DFT results

| formula | system | method | remark | vacuum level offset ΔE_vac (positive polar face minus negative polar face) [eV] |
|---|---|---|---|---|
| slab model of the orthorhombic Pca21 Hf0.5Zr0.5O2 (101) surface (free-standing, 8 cation layers) | polar axis along c, alternating Hf and Zr planes, clean surfaces | HSE06 on r²SCAN+rVV10 geometries | not checked against measurements; it may have no barrier to the lower form; only metastable | -2.26 |
| slab model of the orthorhombic Pca21 HfO2 (111) surface (free-standing, 6 cation layers) | polar axis [001], adsorbed species: OH⁻ (positive face) and H⁺ (negative face), 1 each per 45 Å² | LDA on r²SCAN+rVV10 geometries | not checked against measurements; sensitive to the arrangement of H | 0.50 |